## ScCoSn (Pnma)
PBEsol+DMFT at 600 K with a fixed double counting results
percentage of magnetic-ion-derived states at the poorer edge of the DMFT gap Eg, reported as 0 if Eg is zero or set by a wide band: 0.00 %